First-principles data

polar orthorhombic (Pca21) HfO2 with Y on 6.25% of the cation sites and compensating vacancies on 1.56% of the O sites, (111) film at 0% biaxial strain, one quasi-random Hf30Y2O63 cell, uniform polarization reversal with oxygen crossing the cation planes, through Pbcm by r²SCAN+rVV10 (remark: this method missed its lab check; real films switch at far lower fields) → forward intrinsic coercive field (maximum-slope estimate from the switching path) 19.1 MV/cm, ideal coercive field from the steepest point of the switching energy profile, backward 18.1 MV/cm
strontium- and hafnium-codoped wurtzite GaN, with 25% and 25% of cation sites occupied, respectively, stress-free, single Ga24Sr12Hf12N48 special quasirandom structure, collective polarization reversal through the hexagonal-BN-like intermediate by r²SCAN (remark: the same calculation in r2SCAN+rVV10 missed its lab check; real films switch at far lower fields) → forward intrinsic coercive field (maximum-slope estimate from the switching path) 30.7 MV/cm, ideal coercive field from the steepest point of the switching energy profile, backward 23.2 MV/cm
polar orthorhombic (Pca21) ZrO2 with In on 6.25% of the cation sites and compensating vacancies on 1.56% of the O sites, (111)-oriented film at 0% epitaxial strain, biaxial, one Zr30In2O63 special quasirandom structure, uniform switching through the Pbcm phase, oxygen ions passing through the cation planes by LDA (remark: the same calculation in r2SCAN+rVV10 missed its lab check; real films switch at far lower fields) → forward intrinsic coercive field (maximum-slope estimate from the switching path) 17.2 MV/cm, ideal coercive field from the steepest point of the switching energy profile, backward 16.1 MV/cm
Si-substituted wurtzite AlN (cation-site fraction 6.25%) with compensating cation vacancies (cation-site fraction 2.08%), ε = -2% (biaxial), (0001) film, Al44Si3N48 SQS supercell, collective wurtzite-to-wurtzite inversion via the layered-hexagonal geometry by r²SCAN (remark: the same calculation in r2SCAN+rVV10 missed its lab check; real films switch at far lower fields) → forward intrinsic coercive field (maximum-slope estimate from the switching path) 44.1 MV/cm, ideal coercive field from the steepest point of the switching energy profile, backward 44.2 MV/cm
polar orthorhombic (Pca21) HfO2 with Sr on 6.25% of the cation sites and Nb on 12.5% of the cation sites, stress-free, one quasi-random Hf26Nb4Sr2O64 cell, uniform polarization reversal through the tetragonal structure by PBEsol (remark: the same calculation in r2SCAN+rVV10 missed its lab check; the tetragonal structure is distorted; real films switch at far lower fields) → forward intrinsic coercive field (maximum-slope estimate from the switching path) 12.1 MV/cm, ideal coercive field from the steepest point of the switching energy profile, backward 14.6 MV/cm
Sr,Nb-codoped polar orthorhombic ZrO2 (Pca2₁) with 3.12% Sr and 6.25% Nb on the cation sites, zero pressure, single Zr29Nb2SrO64 SQS realization, uniform (no nucleation or domain walls) switching through the tetragonal phase by r²SCAN (remark: the same calculation in r2SCAN+rVV10 missed its lab check; real films switch at far lower fields) → forward intrinsic coercive field (maximum-slope estimate from the switching path) 9.1 MV/cm, ideal coercive field from the steepest point of the switching energy profile, backward 8.1 MV/cm
polar orthorhombic (Pca21) ZrO2 with Be on 3.12% of the cation sites and compensating vacancies on 1.56% of the O sites, (111)-oriented film at +2% epitaxial strain, biaxial, one Zr31BeO63 special quasirandom structure, uniform switching through the Pbcm phase, oxygen ions passing through the cation planes by PBEsol (remark: the same calculation in r2SCAN+rVV10 missed its lab check; real films switch at far lower fields) → forward intrinsic coercive field (maximum-slope estimate from the switching path) 16.1 MV/cm, ideal coercive field from the steepest point of the switching energy profile, backward 15.5 MV/cm
polar orthorhombic (Pca21) ZrO2 with Lu on 6.25% of the cation sites and compensating vacancies on 1.56% of the O sites, film orientation (111), biaxial strain 0%, one Zr30Lu2O63 SQS, switching path: uniform, polar ↔ spacer layer swap by r²SCAN+rVV10 (remark: this method missed its lab check; real films switch at far lower fields) → forward intrinsic coercive field (maximum-slope estimate from the switching path) 7.8 MV/cm, ideal coercive field from the steepest point of the switching energy profile, backward 6.8 MV/cm
ZrO2 in the polar orthorhombic Pca2_1 structure with S substituted on 1.56% of the anion sites, tetragonal-phase-mediated homogeneous ferroelectric switching, Zr32O63S supercell, zero external stress by r²SCAN+rVV10 (remark: this method missed its lab check; probably an upper bound; real films switch at far lower fields) → forward intrinsic coercive field (maximum-slope estimate from the switching path) 10.6 MV/cm, ideal coercive field from the steepest point of the switching energy profile, backward 10.6 MV/cm
wurtzite AlN with Hf on 6.25% of the cation sites and compensating vacancies on 2.08% of the cation sites, (0001) film at -1% biaxial strain, one quasi-random Al44Hf3N48 cell, uniform polarization reversal through the layered hexagonal structure by r²SCAN+rVV10 (remark: this method missed its lab check; real films switch at far lower fields) → forward intrinsic coercive field (maximum-slope estimate from the switching path) 34.4 MV/cm, ideal coercive field from the steepest point of the switching energy profile, backward 34.4 MV/cm
Pca2₁ Hf0.5Zr0.5O2 with 3.12% Y on cation sites and 1.56% H on anion sites, zero pressure, single Zr16Hf15YO63H SQS realization, uniform (no nucleation or domain walls) switching through the tetragonal phase by r²SCAN+rVV10 (remark: this method missed its lab check; real films switch at far lower fields) → forward intrinsic coercive field (maximum-slope estimate from the switching path) 12.7 MV/cm, ideal coercive field from the steepest point of the switching energy profile, backward 12.8 MV/cm
La,W-codoped polar orthorhombic Hf0.5Zr0.5O2 (Pca2₁) with 12.5% La and 6.25% W on the cation sites, zero stress, single Hf13Zr13La4W2O64 SQS, homogeneous polarization switching via Pbcm, O ions crossing the cation planes by LDA (remark: the same calculation in r2SCAN+rVV10 missed its lab check; real films switch at far lower fields) → forward intrinsic coercive field (maximum-slope estimate from the switching path) 17.6 MV/cm, ideal coercive field from the steepest point of the switching energy profile, backward 20.0 MV/cm
Y,Nb-codoped polar orthorhombic HfO2 (Pca2₁) with 6.25% Y and 6.25% Nb on the cation sites, film orientation (001), biaxial strain -2%, one Hf28Y2Nb2O64 SQS, switching path: uniform, polar ↔ spacer layer swap by PBEsol (remark: the same calculation in r2SCAN+rVV10 missed its lab check; real films switch at far lower fields) → forward intrinsic coercive field (maximum-slope estimate from the switching path) 15.5 MV/cm, ideal coercive field from the steepest point of the switching energy profile, backward 17.3 MV/cm
Sn-doped polar orthorhombic ZrO2 (Pca2₁) with Sn on 6.25% of cation sites, (111)-oriented film at +2% epitaxial strain, biaxial, one Zr30Sn2O64 special quasirandom structure, uniform switching through the Pbcm phase, oxygen ions passing through the cation planes by LDA (remark: the same calculation in r2SCAN+rVV10 missed its lab check; real films switch at far lower fields) → forward intrinsic coercive field (maximum-slope estimate from the switching path) 14.8 MV/cm, ideal coercive field from the steepest point of the switching energy profile, backward 15.9 MV/cm
Y,V-codoped polar orthorhombic HfO2 (Pca2₁) with 9.38% Y and 9.38% V on the cation sites, zero stress, single Hf26Y3V3O64 SQS, homogeneous polarization switching via Pbcm, O ions crossing the cation planes by LDA (remark: the same calculation in r2SCAN+rVV10 missed its lab check; real films switch at far lower fields) → forward intrinsic coercive field (maximum-slope estimate from the switching path) 13.4 MV/cm, ideal coercive field from the steepest point of the switching energy profile, backward 11.2 MV/cm
Pca2₁ Hf0.5Zr0.5O2 with 3.12% Sc on cation sites and 1.56% H on anion sites, zero stress, single Zr16Hf15ScO63H SQS, homogeneous polarization switching via Pbcm, O ions crossing the cation planes by r²SCAN (remark: the same calculation in r2SCAN+rVV10 missed its lab check; real films switch at far lower fields) → forward intrinsic coercive field (maximum-slope estimate from the switching path) 16.0 MV/cm, ideal coercive field from the steepest point of the switching energy profile, backward 15.9 MV/cm
polar orthorhombic (Pca21) HfO2 with Sc on 6.25% of the cation sites and H on 3.12% of the anion sites, stress-free, one quasi-random Hf30Sc2O62H2 cell, uniform polarization reversal with oxygen crossing the cation planes, through Pbcm by r²SCAN+rVV10 (remark: this method missed its lab check; real films switch at far lower fields) → forward intrinsic coercive field (maximum-slope estimate from the switching path) 16.8 MV/cm, ideal coercive field from the steepest point of the switching energy profile, backward 16.9 MV/cm
Al,Ta-codoped polar orthorhombic Hf0.5Zr0.5O2 (Pca2₁) with 6.25% Al and 6.25% Ta on the cation sites, (001)-oriented film at -2% epitaxial strain, biaxial, one Hf14Zr14Al2Ta2O64 special quasirandom structure, uniform switching through the Pbcm phase, oxygen ions passing through the cation planes by r²SCAN+rVV10 (remark: this method missed its lab check; real films switch at far lower fields) → forward intrinsic coercive field (maximum-slope estimate from the switching path) 14.0 MV/cm, ideal coercive field from the steepest point of the switching energy profile, backward 14.4 MV/cm
calcium- and silicon-codoped wurtzite GaN, with 8.33% and 8.33% of cation sites occupied, respectively, ε = +2% (biaxial), (0001) film, Ga40Ca4Si4N48 SQS supercell, collective wurtzite-to-wurtzite inversion via the layered-hexagonal geometry by r²SCAN (remark: the same calculation in r2SCAN+rVV10 missed its lab check; real films switch at far lower fields) → forward intrinsic coercive field (maximum-slope estimate from the switching path) 36.2 MV/cm, ideal coercive field from the steepest point of the switching energy profile, backward 34.9 MV/cm
Ba,Ta-codoped polar orthorhombic HfO2 (Pca2₁) with 6.25% Ba and 12.5% Ta on the cation sites, stress-free, one SQS (Hf26Ta4Ba2O64), homogeneous switching, polar layers become spacers and spacers become polar by r²SCAN (remark: the same calculation in r2SCAN+rVV10 missed its lab check; real films switch at far lower fields) → forward intrinsic coercive field (maximum-slope estimate from the switching path) 6.9 MV/cm, ideal coercive field from the steepest point of the switching energy profile, backward 11.0 MV/cm
polar orthorhombic (Pca21) HfO2 with La on 6.25% of the cation sites and Nb on 6.25% of the cation sites, (001) film at 0% biaxial strain, one quasi-random Hf28La2Nb2O64 cell, uniform polarization reversal with oxygen crossing the cation planes, through Pbcm by r²SCAN (remark: the same calculation in r2SCAN+rVV10 missed its lab check; real films switch at far lower fields) → forward intrinsic coercive field (maximum-slope estimate from the switching path) 17.9 MV/cm, ideal coercive field from the steepest point of the switching energy profile, backward 17.1 MV/cm
polar orthorhombic Hf0.5Zr0.5O2 (Pca2₁) with C on 1.56% of anion sites, charge-compensated by vacancies on 1.56% of O sites, zero stress, single Hf16Zr16CO62 SQS, homogeneous polarization switching via Pbcm, O ions crossing the cation planes by LDA (remark: the same calculation in r2SCAN+rVV10 missed its lab check; real films switch at far lower fields) → forward intrinsic coercive field (maximum-slope estimate from the switching path) 17.8 MV/cm, ideal coercive field from the steepest point of the switching energy profile, backward 18.5 MV/cm
polar orthorhombic (Pca21) HfO2 with Y on 12.5% of the cation sites and compensating vacancies on 3.12% of the O sites, (001) film at 0% biaxial strain, one quasi-random Hf28Y4O62 cell, uniform polarization reversal with oxygen crossing the cation planes, through Pbcm by PBEsol (remark: the same calculation in r2SCAN+rVV10 missed its lab check; real films switch at far lower fields) → forward intrinsic coercive field (maximum-slope estimate from the switching path) 21.7 MV/cm, ideal coercive field from the steepest point of the switching energy profile, backward 29.5 MV/cm
Ga,V-codoped polar orthorhombic ZrO2 (Pca2₁) with 3.12% Ga and 3.12% V on the cation sites, zero pressure, single Zr30GaVO64 SQS realization, uniform (no nucleation or domain walls) switching through the tetragonal phase by PBEsol (remark: the same calculation in r2SCAN+rVV10 missed its lab check; real films switch at far lower fields) → forward intrinsic coercive field (maximum-slope estimate from the switching path) 7.7 MV/cm, ideal coercive field from the steepest point of the switching energy profile, backward 6.4 MV/cm